Calculated properties

Compound & Space group & System & Theory & Work function φ [eV] \\
\hline
Ga2IrO6 & P312 & (0001) surface & r2SCAN & 7.5 \\
Zr4PtSi4 & C2/m & (31-3) surface & r2SCAN & 3.8 \\
Fe-Ni compound FeNi & #51 & (0 0 1) surface & r2SCAN & 4.6 \\
Tc2SBr2Cl4(2 0 1) & #12 & - & r2SCAN+rVV10 & 6.3 \\
LiMnAl2 & Fm-3m & (210) surface & r2SCAN & 3.7 \\
V-Mo compound VMo & #221 & (1 1 0) surface & PBEsol & 4.7 \\
CuRh(SO4)2(1 1 -1) & #12 & - & r2SCAN & 6.4 \\
Hf-Ta-Os-Al compound HfTaOs4Al2 & #123 & (3 1 2) surface & r2SCAN & 4.3 \\
AgSbTe(1 0 0) & #62 & - & r2SCAN+rVV10 & 4.5 \\
ZrReN2 & Pnma & (010) surface & PBEsol & 3.7 \\
vanadium chromium cobalt silicide (VCrCo2Si2) & #11 & (1 1 -2) surface & PBEsol & 4.8 \\
L12 Mn3Ir & Pm-3m & (221) surface & r2SCAN & 4.2 \\
Ti5Fe6Ga & Cmmm & (132) surface, no spin & r2SCAN & 4.6 \\
Zr2Nb3Fe7 & P-3m1 & (01-12) surface & PBEsol & 3.9 \\
iron germanide (Fe7Ge) & #12 & (0 1 1) surface & r2SCAN+rVV10 & 4.8 \\
barium neodymium vanadium oxide (BaNdV2O6) & #123 & (1 0 1) surface & r2SCAN & 3.1 \\